We ran PBEsol on Cr$_2$Pt$_3$ in I4/mmm (remark: doubtful) and found that its total magnetic moment per atom is 0.13 μ_B/atom.
We ran r²SCAN on Fe$_3$TiZr$_2$ in R$\bar{3}$m (remark: doubtful) and found that its total magnetic moment per atom is 0.62 μ_B/atom.
We ran PBEsol on Fe$_3$Mn$_2$Pt in Cmmm (remark: doubtful) and found that its total magnetic moment per atom is 0.22 μ_B/atom.
When DyCuP2 in I-4m2 is calculated with r²SCAN, the total magnetic moment per atom is 1.18 μ_B/atom.
We ran r²SCAN on Fe$_3$Ga in Immm (uniaxial [010] strain of -1%) and found that its total magnetic moment per atom is 1.91 μ_B/atom.
We ran DD-RSH-CAM on MgNiO2 in Pmmm (-4.5% uniaxial strain along [001], other dimensions held) and found that its total magnetic moment per atom is 0.00 μ_B/atom.
We ran PBEsol on BaVNiP2 in I-4m2 (+0.8% biaxial strain in the (110) plane) and found that its total magnetic moment per atom is 0.19 μ_B/atom.
When CaIr2O6 in P-31m is calculated with PBEsol, the total magnetic moment per atom is 0.22 μ_B/atom.